clean wurtzite ZnO(10-10), Cl atom (bonded to 2 Zn of the surface) of the adsorbed product of the step MoO2Cl* → MoO2* + Cl* (earlier: MoO2Cl2 dissociates at its bond to Cl), coverage = 0.75/nm2 by HSE06 ΔSCF on r²SCAN+rVV10 geometries (remark: not checked against measurements; the product may have lower forms) -> Cl 2p3/2 BE shift (reference: Cl attached to Mo in MoO2Cl2 vapor) -2.92 eV
clean Al(111), Cl atom (bonded to Zr; one of 2 alike) of intact adsorbed ZrCl4, coverage = 0.91/nm2 by r²SCAN ΔSCF on r²SCAN+rVV10 geometries (remark: not checked against measurements) -> Cl 2p3/2 binding energy plus the adsorbate-free surface's work function minus the 2p3/2 binding energy of Cl bonded to Zr in gaseous ZrCl4 -3.66 eV, initial-state term of ΔE_B(Cl 2p3/2) relative to Cl attached to Zr in ZrCl4 gas, after adding the work function Φ of the adsorbate-free surface -1.47 eV, Cl 2p3/2 final-state shift (screening part only) vs. Zr-bonded Cl in ZrCl4(g), after adding the adsorbate-free surface work function -2.19 eV
β-Si3N4(0001) (6.0 NH2/nm², 6.0 NH/nm²), Cl atom (in Cl3Zr; bonded to Zr) of the adsorbed product of the step N-H* + ZrCl4 → N-ZrCl3* + HCl, coverage = 0.67/nm2 by r²SCAN ΔSCF on r²SCAN+rVV10 geometries (remark: not checked against measurements; the product may have lower forms) -> Cl 2p3/2 BE shift (reference: Cl attached to Zr in ZrCl4 vapor) -3.95 eV, initial-state contribution to the Cl 2p3/2 core-level shift relative to Cl bonded to Zr in gas-phase ZrCl4 -2.86 eV, final-state effect on the Cl 2p3/2 core-electron binding energy shift from Cl bonded to Zr in gaseous ZrCl4 -1.09 eV
hydroxylated (0001) surface of α-Al2O3 with a bridging OH density of 15.3 nm⁻², Cl atom (bonded to Mo; one of 3 alike) of intact adsorbed MoOCl4, coverage = 0.73/nm2 by r²SCAN ΔSCF on r²SCAN+rVV10 geometries (remark: not checked against measurements; a bond of the surface opens; less sure, as electrons probably drifted into a level that the hole pulls down; a charge-transfer final state, so the main line may lie higher) -> Cl 2p3/2 BE shift (reference: Cl attached to Mo in MoOCl4 vapor) -3.09 eV, final-state effect on the Cl 2p3/2 core-electron binding energy shift from Cl bonded to Mo in gaseous MoOCl4 -1.35 eV
clean Ru(0001), Cl atom (in CH3Cl2Si; bonded to Si, and to Ru of the surface; one of 2 alike) of reacted SiMeCl3 (split into CH3Cl2Si (on Ru) and Cl (on Ru)), coverage = 0.99/nm2 by PBEsol ΔSCF on r²SCAN+rVV10 geometries (remark: not checked against measurements; other products may be lower) -> core-level Cl 2p3/2 binding-energy shift (relative to Cl bonded to Si in gaseous SiMeCl3, after adding the adsorbate-free surface's work function) -1.98 eV
dried amorphous SiO2, with strained, exposed Si and 1.4 free OH per nm², Cl atom (in Cl3Si; bonded to Si; one of 3 alike) of reacted SiHCl3 (split into Cl3Si (on O) and H (on Si)), coverage 0.69 per nm² by HSE06 ΔSCF on r²SCAN+rVV10 geometries (remark: not checked against measurements; one small patch, and a learned potential made the glass; the surface is metastable, as it has a lower form; other products may be lower) -> Cl 2p3/2 BE shift (reference: Cl attached to Si in SiHCl3 vapor) -0.53 eV
InGaZnO4 (amorphous, 6.9 surface OH per nm²), Cl atom (in Cl3HOTa; bonded to Ta; accepting an H bond from O; one of 2 alike) of the adsorbed product of the step O-TaCl4* + H2O → O-TaCl3(OH)* + HCl (earlier: TaCl5 binds at O-H and loses Cl as HCl), coverage = 0.86/nm2 by PBEsol ΔSCF on r²SCAN+rVV10 geometries (remark: not checked against measurements; one small patch, and a learned potential made the glass; the surface is metastable, as it has a lower form; the product may have lower forms) -> Cl 2p3/2 binding energy shift relative to the average over inequivalent Cl atoms bonded to Ta in gas-phase TaCl5 -2.42 eV
clean Rh(111), Cl atom (in Cl4Mo; bonded to Mo, and to 2 Rh of the surface; one of 2 alike) of the adsorbed product of the step MoCl5 → MoCl4* + Cl*, coverage = 1.01/nm2 by RPBE ΔSCF on r²SCAN+rVV10 geometries (remark: not checked against measurements; the product may have lower forms) -> Cl 2p3/2 binding energy plus the adsorbate-free surface's work function minus the 2p3/2 binding energy of Cl bonded to H in gaseous HCl -3.79 eV
hydroxylated monoclinic HfO2(-111) surface (2.3 terminal OH/nm², 2.3 bridging OH/nm²), Cl atom (bonded to Zr, and to 2 Hf of the surface) of intact adsorbed ZrCl4, coverage = 0.76/nm2 by HSE06 ΔSCF on r²SCAN+rVV10 geometries (remark: not checked against measurements; at best metastable, as a reacted form is lower; a bond of the surface opens) -> Cl 2p3/2 BE shift (reference: Cl attached to Zr in ZrCl4 vapor) -2.48 eV
hydroxylated (-111) surface of monoclinic ZrO2 with 4.5 bridging OH groups per nm², Cl atom (in C3H7Cl2Si; bonded to Si, and to Zr of the surface; Cl-Si 2.20 Å, Cl-surface Zr 2.74 Å) of reacted Si(nPr)Cl3 (split into C3H7Cl2Si (on O and Zr) and Cl (on Zr)), coverage = 0.75/nm2 by PBEsol ΔSCF on r²SCAN+rVV10 geometries (remark: not checked against measurements; other products may be lower) -> core-level Cl 2p3/2 binding-energy shift (relative to Cl bonded to Si in gaseous Si(nPr)Cl3) -1.78 eV
clean CoSi2(111) with the surface stacking sequence Si/Co/Si, Cl atom (bonded to Si and Co of the surface) of adsorbed atomic Cl, coverage = 0.91/nm2 by PBEsol ΔSCF on r²SCAN+rVV10 geometries (remark: not checked against measurements) -> Cl 2p3/2 binding energy plus the adsorbate-free surface's work function minus the 2p3/2 binding energy of Cl bonded to H in gaseous HCl -3.32 eV
clean Cu(111), Cl atom (bonded to 3 Cu of the surface) of the adsorbed product of the step MoOCl4 → MoOCl3* + Cl*, coverage = 1.14/nm2 by RPBE ΔSCF on r²SCAN+rVV10 geometries (remark: not checked against measurements; may be in another magnetic state; the product may have lower forms) -> Cl 2p3/2 binding energy plus the adsorbate-free surface's work function minus the 2p3/2 binding energy of Cl bonded to Mo in gaseous MoOCl4 -2.80 eV
clean (100) surface of silicon with p(2×2) ordering of buckled dimers, Cl atom (in ClMoO2; bonded to Mo) of the adsorbed product of the step MoO2Cl2 → MoO2Cl* + Cl*, coverage = 0.85/nm2 by PBEsol ΔSCF on r²SCAN+rVV10 geometries (remark: not checked against measurements; the product may have lower forms; less sure, as electrons probably drifted into a level that the hole pulls down) -> Cl 2p3/2 BE shift (reference: Cl attached to Mo in MoO2Cl2 vapor) -2.78 eV
pristine RuAl (110) facet, Cl atom (in ClGe; bonded to Ge) of reacted GeCl4 (split into ClGe (on Ru) and 3 × Cl (on Al and Ru)), coverage = 1.00/nm2 by r²SCAN ΔSCF on r²SCAN+rVV10 geometries (remark: not checked against measurements; other products may be lower; a charge-transfer final state, so the main line may lie higher) -> Cl 2p3/2 binding energy plus the adsorbate-free surface's work function minus the 2p3/2 binding energy of Cl bonded to Ge in gaseous GeCl4 -3.36 eV, Cl 2p3/2 final-state shift (screening part only) vs. Ge-bonded Cl in GeCl4(g), after adding the adsorbate-free surface work function -2.61 eV
clean (100) surface of germanium with p(2×2) ordering of buckled dimers, Cl atom (bonded to Ge of the surface) of reacted SiHCl3 (split into Cl2HSi (on Ge) and Cl (on Ge)), coverage = 0.78/nm2 by HSE06 ΔSCF on r²SCAN+rVV10 geometries (remark: not checked against measurements; other products may be lower) -> Cl 2p3/2 BE shift (reference: Cl attached to Si in SiHCl3 vapor) -3.51 eV
Ir(111), with a quarter layer of O in fcc hollows (2×2), Cl atom (in AlCl2; bonded to Al, and to Ir of the surface) of reacted AlMeCl2 (split into AlCl2 (on Ir and O) and CH3 (on O)), coverage 0.98 per nm² by PBEsol ΔSCF on r²SCAN+rVV10 geometries (remark: not checked against measurements; other products may be lower) -> core-level Cl 2p3/2 binding-energy shift (relative to Cl bonded to Al in gaseous AlMeCl2, after adding the adsorbate-free surface's work function) -1.66 eV